At the PBE0-D3(BJ)//ωB97X-D3(BJ) level, the gas-phase dissociative ionization e⁻ + CuCp(NMe3) → CuCp + NMe3⁺ + 2 e⁻ (remark: not checked against measurements) shows a thermodynamic threshold energy at 0 K of 9.10 eV.

At the PBE0-D3(BJ)//ωB97X-D3(BJ) level, the gas-phase dissociative electron attachment e⁻ + Ga(allyl) → Ga⁻ + allyl (remark: not checked against measurements; an atom's spin-orbit lowering may be too small) shows a thermodynamic threshold energy at 0 K of 1.90 eV.

At the r2SCAN-D4//ωB97X-D3(BJ) level, the gas-phase dissociative electron attachment e⁻ + Te(tBu)2 → Te(tBu)⁻ + tBu (remark: not checked against measurements) shows a thermodynamic threshold energy at 0 K of -0.11 eV.

At the CCSD(T)//ωB97X-D3(BJ) level, the EI fragmentation GaCl2(AsH3) + e⁻ → [AsH3]⁺ + GaCl2 + 2e⁻ (gas phase) (remark: not checked against measurements) shows a thermodynamic threshold energy at 0 K of 10.02 eV.

At the B2GP-PLYP-D3(BJ)//ωB97X-D3(BJ) level, the gas-phase dissociative electron attachment e⁻ + GaBr3(OMe2) → GaBr3⁻ + Me2O (remark: not checked against measurements) shows a thermodynamic threshold energy at 0 K of -0.94 eV.

According to CCSD(T)//ωB97X-D3(BJ), the gas-phase dissociative electron attachment e⁻ + TiEt → Ti⁻ + C2H5 (remark: not checked against measurements) has a thermodynamic threshold energy at 0 K of 1.86 eV.

At the B2GP-PLYP-D3(BJ)//ωB97X-D3(BJ) level, the gas-phase dissociative ionization e⁻ + BMe2(O2CH) → BMe2 + O2CH⁺ (rearranged) + 2 e⁻ (remark: not checked against measurements) shows a thermodynamic threshold energy at 0 K of 13.09 eV.

At the r2SCAN-D4//ωB97X-D3(BJ) level, the gas-phase dissociative electron attachment e⁻ + CoCp(CO)(N2) → Co(CO)(N2) + Cp⁻ (remark: not checked against measurements; a ground state's spin is unsure) shows a thermodynamic threshold energy at 0 K of 1.58 eV.

According to CCSD(T)//ωB97X-D3(BJ), the gas-phase dissociative electron attachment e⁻ + SiClI → SiI⁻ + Cl (remark: not checked against measurements) has a thermodynamic threshold energy at 0 K of 2.72 eV.

According to ωB97M-V//ωB97X-D3(BJ), the gas-phase dissociative ionization e⁻ + Al(vinyl)Cl2 → AlCl2⁺ + C2H3 + 2 e⁻ (remark: not checked against measurements) has a thermodynamic threshold energy at 0 K of 11.74 eV.

At the ωB97M-V//ωB97X-D3(BJ) level, the gas-phase ion-pair formation e⁻ + AlBr3(py) → AlBr2(py)⁺ + Br⁻ + e⁻ (py: pyridine) (remark: not checked against measurements) shows a thermodynamic threshold energy at 0 K of 6.73 eV.

At the B2GP-PLYP-D3(BJ)//ωB97X-D3(BJ) level, O-atom loss on electron ionization of gaseous MoOS (products: MoS⁺ + O + 2 e⁻) (remark: not checked against measurements; spin-contaminated) shows a thermodynamic threshold energy at 0 K of 14.01 eV.

At the PBE0-D3(BJ)//ωB97X-D3(BJ) level, the gas-phase dissociative electron attachment e⁻ + Si(iPr)F3 → Si(iPr)F2⁻ + F (remark: not checked against measurements) shows a thermodynamic threshold energy at 0 K of 5.20 eV.

At the PBE0-D3(BJ)//ωB97X-D3(BJ) level, the gas-phase dissociative ionization e⁻ + GaCl(NMe3) → GaCl⁺ + NMe3 + 2 e⁻ (remark: not checked against measurements) shows a thermodynamic threshold energy at 0 K of 10.41 eV.

According to PBE0-D3(BJ)//ωB97X-D3(BJ), the gas-phase dissociative ionization e⁻ + HfCpMe3 → HfMe3 + Cp⁺ + 2 e⁻ (remark: not checked against measurements) has a thermodynamic threshold energy at 0 K of 12.82 eV.

According to PBE0-D3(BJ)//ωB97X-D3(BJ), the gas-phase dissociative ionization e⁻ + nBuSH → CH3CH2CH2CH2S⁺ (rearranged) + H + 2 e⁻ (parent molecule: 1-butanethiol) (remark: not checked against measurements) has a thermodynamic threshold energy at 0 K of 9.62 eV.